Calculated properties

gaseous SiOCl, name: chlorooxosilicon by ωB97M-V//ωB97X-D3(BJ) (remark: not checked against measurements) → IP_vert 10.21 eV, vertical electron affinity EA_v 2.66 eV, adiabatic electron affinity (AEA) 3.22 eV, VDE (anion) 3.68 eV
gaseous Ta(vinyl)Cl4, name: tetrachloro(vinyl)tantalum by PBE0-D3(BJ)//ωB97X-D3(BJ) (remark: not checked against measurements) → IP_vert 10.19 eV, adiabatic ionisation energy to the rearranged cation 8.68 eV, vertical electron affinity EA_v 1.97 eV, adiabatic electron affinity (AEA) 2.22 eV, VDE (anion) 2.48 eV
gaseous ZrCpBr, name: bromo(cyclopentadienyl)zirconium by r²SCAN-D4//ωB97X-D3(BJ) (remark: not checked against measurements) → IP_vert 6.46 eV, adiabatic ionization energy 6.43 eV, vertical electron affinity EA_v 0.86 eV
gaseous CClI3, name: chlorotriiodomethane by PBE0-D3(BJ)//ωB97X-D3(BJ) → IP_vert 8.82 eV
gaseous Ru(CO)5, name: pentacarbonylruthenium by PBE0-D3(BJ)//ωB97X-D3(BJ) (remark: not checked against measurements) → IP_vert 8.60 eV, adiabatic ionization energy 7.63 eV, adiabatic electron affinity (AEA) 0.81 eV, VDE (anion) 2.08 eV
gaseous AsH, name: arsenic monohydride by PBE0-D3(BJ)//ωB97X-D3(BJ) (remark: not checked against measurements) → IP_vert 9.63 eV, vertical electron affinity EA_v 1.02 eV, adiabatic electron affinity (AEA) 1.03 eV, VDE (anion) 1.02 eV
gaseous Hf(vinyl)4, name: tetravinylhafnium by ωB97M-V//ωB97X-D3(BJ) (remark: not checked against measurements) → IP_vert 9.41 eV, adiabatic ionisation energy to the rearranged cation 5.60 eV, adiabatic electron affinity (AEA) 0.27 eV, VDE (anion) 0.59 eV
gaseous AlEtCl2, name: dichloro(ethyl)aluminium by PBE0-D3(BJ)//ωB97X-D3(BJ) → IP_vert 10.28 eV, adiabatic ionization energy 9.37 eV
gaseous Hf(SiH3)Cl3, name: trichloro(silyl)hafnium by PBE0-D3(BJ)//ωB97X-D3(BJ) (remark: not checked against measurements) → IP_vert 9.61 eV, adiabatic ionization energy 8.88 eV, vertical electron affinity EA_v 1.03 eV, adiabatic electron affinity (AEA) 1.34 eV, VDE (anion) 2.00 eV
gaseous GaCl3(NH3), name: amminetrichlorogallium by B2GP-PLYP-D3(BJ)//ωB97X-D3(BJ) (remark: not checked against measurements) → IP_vert 10.89 eV, adiabatic ionization energy 10.24 eV, vertical electron affinity EA_v 0.15 eV, AEA (anion consists of loosely bound fragments) 0.80 eV, vertical photodetachment energy of the anion (loosely associated fragments) 3.43 eV
gaseous CoF(NH2), name: amidofluorocobalt by PBE0-D3(BJ)//ωB97X-D3(BJ) (remark: not checked against measurements) → IP_vert 9.27 eV, vertical electron affinity EA_v 1.24 eV, adiabatic electron affinity (AEA) 1.33 eV, VDE (anion) 1.50 eV
gaseous VCl3(SH), name: trichloro(sulfanyl)vanadium by PBE0-D3(BJ)//ωB97X-D3(BJ) (remark: not checked against measurements) → IP_vert 9.22 eV, adiabatic ionization energy 9.06 eV, vertical electron affinity EA_v 3.14 eV, adiabatic electron affinity (AEA) 3.62 eV, VDE (anion) 3.99 eV
gaseous InMe3(PMe3), name: trimethyl(trimethylphosphine)indium by ωB97M-V//ωB97X-D3(BJ) (remark: not checked against measurements) → IP_vert 8.24 eV, adiabatic ionization energy 7.21 eV
gaseous Mo(PhEt)(CO)3, name: tricarbonyl(ethylbenzene)molybdenum by ωB97M-V//ωB97X-D3(BJ) (remark: not checked against measurements) → IP_vert 7.20 eV, adiabatic ionization energy 6.83 eV, adiabatic electron affinity (AEA) 0.20 eV, VDE (anion) 0.89 eV
gaseous Rh(O2CH)2, name: bis(formato)rhodium by PBE0-D3(BJ)//ωB97X-D3(BJ) (remark: not checked against measurements) → IP_vert 9.28 eV, vertical electron affinity EA_v 1.73 eV, adiabatic electron affinity (AEA) 1.84 eV, VDE (anion) 2.06 eV
gaseous Ni(allyl)2, name: bis(allyl)nickel by ωB97M-V//ωB97X-D3(BJ) (remark: not checked against measurements) → IP_vert 7.34 eV, adiabatic electron affinity (AEA) 0.05 eV, VDE (anion) 1.13 eV
gaseous SnF4(C2H4), name: (ethylene)tetrafluorotin by ωB97M-V//ωB97X-D3(BJ) (remark: not checked against measurements) → IP_vert 11.84 eV, adiabatic ionization potential (cation consists of loosely bound fragments) 10.21 eV, vertical electron affinity EA_v 0.88 eV, adiabatic electron affinity (AEA) 2.13 eV, VDE (anion) 3.71 eV
gaseous BFBr2, name: dibromofluoroborane by PBE0-D3(BJ)//ωB97X-D3(BJ) → IP_vert 10.75 eV, adiabatic ionization energy 10.53 eV
gaseous RhClBr2, name: dibromochlororhodium by CCSD(T)//ωB97X-D3(BJ) (remark: not checked against measurements; a ground state's spin is unsure) → IP_vert 9.56 eV, adiabatic electron affinity (AEA) 4.07 eV
gaseous GeClBr2, name: dibromochlorogermyl radical by PBE0-D3(BJ)//ωB97X-D3(BJ) (remark: not checked against measurements) → IP_vert 9.23 eV, adiabatic ionization energy 8.26 eV, vertical electron affinity EA_v 2.90 eV, adiabatic electron affinity (AEA) 3.74 eV, VDE (anion) 4.26 eV
gaseous AsMe2(NHMe), name: dimethyl(methylamino)arsine by r²SCAN-D4//ωB97X-D3(BJ) (remark: not checked against measurements) → IP_vert 8.26 eV, adiabatic ionization energy 7.33 eV
gaseous B(OH2), name: aquaboron by ωB97M-V//ωB97X-D3(BJ) (remark: not checked against measurements; the neutral has a lower form) → IP_vert 6.35 eV, adiabatic ionization energy 6.10 eV, AEA (anion consists of loosely bound fragments) 5.76 eV
gaseous Ru(NH2)2, name: diamidoruthenium by B2GP-PLYP-D3(BJ)//ωB97X-D3(BJ) (remark: not checked against measurements; a ground state's spin is unsure) → IP_vert 7.43 eV, adiabatic ionization energy 7.19 eV
gaseous Zn(NHtBu), name: (tert-butylamido)zinc by PBE0-D3(BJ)//ωB97X-D3(BJ) (remark: not checked against measurements) → IP_vert 7.44 eV, vertical electron affinity EA_v 1.03 eV, adiabatic electron affinity (AEA) 1.21 eV, VDE (anion) 1.46 eV
gaseous Li(dmae), name: (2-dimethylaminoethoxo)lithium by PBE0-D3(BJ)//ωB97X-D3(BJ) (remark: not checked against measurements) → IP_vert 7.51 eV, adiabatic ionization energy 7.16 eV
gaseous ZnEt(NiPr2), name: (diisopropylamido)(ethyl)zinc by PBE0-D3(BJ)//ωB97X-D3(BJ) (remark: not checked against measurements) → IP_vert 7.06 eV, adiabatic ionization energy 6.83 eV
gaseous CFClBrI, name: bromochlorofluoroiodomethane by CCSD(T)//ωB97X-D3(BJ) → IP_vert 9.93 eV, adiabatic ionization energy 9.79 eV
gaseous AuCl3, name: gold trichloride by ωB97M-V//ωB97X-D3(BJ) (remark: not checked against measurements) → IP_vert 11.02 eV, adiabatic ionisation energy to the rearranged cation 9.90 eV, vertical electron affinity EA_v 4.22 eV, adiabatic electron affinity (AEA) 4.61 eV, VDE (anion) 4.92 eV
gaseous Fe(OH)2, name: dihydroxoiron by B2GP-PLYP-D3(BJ)//ωB97X-D3(BJ) (remark: not checked against measurements) → IP_vert 9.48 eV, adiabatic ionization energy 9.16 eV
gaseous RuCpH(CO), name: carbonyl(cyclopentadienyl)hydridoruthenium by PBE0-D3(BJ)//ωB97X-D3(BJ) (remark: not checked against measurements) → IP_vert 7.62 eV, adiabatic ionization energy 7.23 eV, vertical electron affinity EA_v 1.10 eV, adiabatic electron affinity (AEA) 1.46 eV, VDE (anion) 1.80 eV
gaseous Hf(OEt)2, name: diethoxohafnium by CCSD(T)//ωB97X-D3(BJ) (remark: not checked against measurements) → IP_vert 6.56 eV, adiabatic ionization energy 6.25 eV, adiabatic electron affinity (AEA) 0.11 eV, VDE (anion) 0.33 eV
gaseous Ti(NMe2)3, name: tris(dimethylamido)titanium by PBE0-D3(BJ)//ωB97X-D3(BJ) (remark: not checked against measurements) → IP_vert 5.81 eV, adiabatic ionization energy 5.60 eV